| Compound | Space group | Theory | Result |
|---|---|---|---|
| monoclinic SrYAuS3 | P21/m | PBEsol | cell parameter a 8.044 Å; unit-cell edge length b 3.951 Å; unit cell dimension c 8.830 Å; theoretical density 5.737 g/cm³; average nearest-neighbor distance 2.657 Å; β angle of the conventional unit cell 104.3 ° |
| C5H8BrIN2OTe | P-1 | rVV10 | V/N 14 Å^3/atom |